Computed values

Compound	Symmetry	System	Functional	Remark	Result
rhombohedral Bi2Te3	R-3m	cleavage along the (0001) plane, tetradymite structure, fracture plane between layers 2.97 Å apart, Te on both new surfaces	r²SCAN+rVV10	-	rigid separation energy (at a rigid opening of 1.05 Å) 0.096 J/m²; rigid separation energy (at a rigid opening of 1.4 Å) 0.135 J/m²; rigid separation energy (at a rigid opening of 1.9 Å) 0.182 J/m²; rigid separation energy (at a rigid opening of 2.6 Å) 0.224 J/m²; rigid separation energy (at a rigid opening of 3.6 Å) 0.256 J/m²; rigid separation energy (rigidly separated, far apart) 0.299 J/m²
4H-SiC	-	(V(C) + F(C)) complex, kk configuration on C sites, total magnetic moment 0 μ_B for q = +3 and 1 μ_B for q = +2, metastable configuration for q = +3	HSE06 + one-dimensional multiphonon theory	from an extrapolated curve; other routes probably dominate; such values missed their lab check badly, and real capture can be far faster	direct multiphonon capture cross-section at 300 K (electron capture at charge +3) 5.5e-22 cm²; direct multiphonon capture cross-section at 150 K (electron capture at charge +3) 1.5e-22 cm²; direct multiphonon capture cross-section at 450 K (electron capture at charge +3) 3.7e-21 cm²; direct multiphonon capture coefficient at 300 K (electron capture at charge +3) 1.1e-14 cm³/s; activation energy of the capture cross-section near 300 K (electron capture at charge +3) 0.09 eV
cubic ordered Ga0.25Al0.75P	P-43m	W(i) defect, chemically ordered alloy	DFT-HSE06	-	distance from the W atom to its nearest neighbour, Ga (charge +3) 2.62 Å; distance from the W atom to its nearest neighbour, Ga (charge +2) 2.54 Å; distance from the W atom to its nearest neighbour, Ga (charge +1) 2.54 Å; distance from the W atom to its nearest neighbour, Ga (charge 0) 2.50 Å
amorphous GaZnO_x (Ga/Zn = 1/2)	-	O atom (of a hydroxyl; neighbours Ga at 1.94 Å (which has 5 O), Ga at 2.03 Å (6 O), Zn at 2.10 Å (4 O); H at 0.973 Å; 0.97 Å from the defect) at interstitial H (charge +1; as a hydroxyl; nearest metals Ga at 2.5 Å, Zn at 2.6 Å, Zn at 2.7 Å, Ga at 2.8 Å and Zn at 3.0 Å)	r²SCAN with a full core hole	such values missed their lab check; a learned potential made the glass; includes a lasting rearrangement of the glass	shift of the onset of the O K-edge absorption (relative to the same atom without the defect) 1.69 eV; shift of the centroid of the O K-edge absorption (relative to the same atom without the defect) 0.64 eV
amorphous InGaO_x (In/Ga = 2/1)	-	Ga atom (neighbours O at 1.87, 1.88, 1.90, 2.02 and 2.03 Å; nearest metal In at 3.27 Å), defect-free quenched configuration #5	r²SCAN ΔSCF	not checked against measurements; a learned potential made the glass	core-level Ga 2p binding-energy shift (relative to its element's mean in the defect-free film) 0.11 eV
outward diffusion of F at the Mo(111) surface	-	the most weakly bound atom of an adsorbed layer of 5.8 F atoms/nm² (3 per cell), with the others left on the surface, from its most stable site 2.15 to 4.3 Å deep to that up to 2.15 Å deep	BEEF-vdW + harmonic transition-state theory on rescaled rev-vdW-DF2 geometries and vibrations	not checked against measurements	log10 of the rate constant in s⁻¹ (200 °C) 9.7; log10 of the rate constant in s⁻¹ (300 °C) 10.3; log10 of the rate constant in s⁻¹ (400 °C) 10.7
wz-AlN:In,Lu with 8.33% In and 8.33% Lu as percentages of all cation sites	-	zero pressure, single Al40In4Lu4N48 SQS realization, lowest switching path found with all atoms free to move independently, 48 f.u.	r²SCAN+rVV10	-	volume per cation site (at the transition state) 22.72 Å³; c/a ratio (at the transition state) 1.596; computed band gap (at the transition state) 3.32 eV
vacuum-separated Hf0.5Zr0.5O2 (001) slab containing 6 cation planes and constructed from the antipolar orthorhombic structure (space group Pbca)	-	indexed on a 10.0 × 5.2 × 5.1 Å cell, Hf and Zr in alternate planes, bare, doped with 2 N for O and 1 O vacancy per 53 Å² cell, dopants in the outermost cation layer	one-shot HSE06 on r²SCAN+rVV10 orbitals and geometries	not checked against measurements; includes a lasting rearrangement of the host; the k-mesh can miss a band edge	ionisation energy (face near the dopants) 7.34 eV; ionisation energy (far face) 7.05 eV; electron affinity (face near the dopants) 3.01 eV; electron affinity (far face) 2.71 eV; computed band gap (counting any surface states) 4.34 eV
hydroxylated m-HfO2(-111) with 2.3 terminal OH, 2.3 bridging OH and 2.3 H2O per nm²	-	surface Hf atom (bonded to 6 O, and to O of the adsorbate; 2.0 Å below the adsorbate-free surface's top heavy atom) beside intact adsorbed acetylacetone (enol), adsorbed at a surface density of 0.76 × 10¹⁴ per cm²	HSE06 ΔSCF on r²SCAN+rVV10 geometries	its lab check passed, but had no case like this; its calibration, in a metal, may not carry over; at best metastable, as a reacted form is lower; less sure for a transition metal in a compound	core-level Hf 4f7/2 binding energy (from the vacuum level of the adsorbate-free surface, calibrated to one measured line) 21.13 eV
gaseous Ti(OiPr)4	-	name: tetraisopropoxotitanium (TTIP)	binary-encounter-Bethe (BEB) theory on G0W0 levels//ωB97X-D3(BJ)	not checked against measurements	total electron-impact ionization cross section at 10 eV 0.108 Å²; total electron-impact ionization cross section at 12 eV 1.28 Å²; total electron-impact ionization cross section at 15 eV 5.42 Å²; total electron-impact ionization cross section at 20 eV 15.6 Å²; total electron-impact ionization cross section at 30 eV 30.6 Å²; total electron-impact ionization cross section at 50 eV 43.3 Å²
the reaction NO* → N* + O* on Si/Ti-terminated C54-TiSi2(131) (axes a < b < c)	-	-	r²SCAN+rVV10//rev-vdW-DF2	the same calculation in rev-vdW-DF2 missed its lab check	activation barrier from the adsorbed reactant 0.47 eV
bare (111) face of Cu2O	-	C atom (in C3H9Si; bonded to 3 H and Si; one of 3 alike) of reacted SiHMe3 (split into C3H9Si (on O) and OH (with O from the slab, with no bond to the surface)), adsorbed at a surface density of 0.81 × 10¹⁴ per cm²	PBEsol ΔSCF on r²SCAN+rVV10 geometries	not checked against measurements; another termination may be more stable; the surface is metastable, as it has a lower form; includes a rearrangement of the slab; other products may be lower	core-level C 1s binding-energy shift (relative to C bonded to 3 H and Si in gaseous SiHMe3) -0.53 eV